{"formula": "bare Ru(0001) versus methylated amorphous SiO2 (a model of SiOCH), with 2.8 Si-CH3 and 1.4 OH per nm²", "case": "initial uptake of bis(ethylcyclopentadienyl)ruthenium after the inhibitor thiophene (100 Pa; a layer with a one-molecule gap in each cell wherever it stays), precursor at 10 Pa", "xc": "transition-state theory on rev-vdW-DF2//r2SCAN+rVV10 (no better than guessing on published processes)", "remark": "this method missed its lab check on sticking probabilities; first steps on ideal surfaces, not a film's selectivity; one patch of a glass that a learned potential made; the slab may have a lower form; this approach missed its lab check on selectivity; uptake on Ru(0001) may be too high; uptake on SiOCH may be too high", "log10 of the uptake rate ratio of Ru(0001) to SiOCH at 250 °C": 16.2, "log10 of the uptake rate ratio of Ru(0001) to SiOCH at 350 °C": 12.9}